Calculated properties

## Pb3SnTi2O9 in Cm
r2SCAN results
formation energy: -2.2 eV per atom

## GeC$_2$O$_6$ in #21
PBE results
formation energy: -0.9 eV per atom

## TmGdNiP$_2$ in #186
PBE+U results
formation energy: -1.4 eV per atom

## Bi$_6$TeSe$_5$ in #156
PBE+D3 results
remark: doubtful: it includes the strain energy of another functional's geometry
formation energy: -0.3 eV per atom

## Sc2TiN2O2 in P-6m2
PBEsol results
formation energy: -2.3 eV per atom

## In$_5$AlP$_4$As$_2$ in #8
PBE results
remark: doubtful: it includes the strain energy of another functional's geometry
formation energy: -0.3 eV per atom

## CdCuO2 in P-4m2
RPBE results
formation energy: -0.6 eV per atom

## Cd$_2$ZnTe$_3$ in #8
PBE results
formation energy: -0.4 eV per atom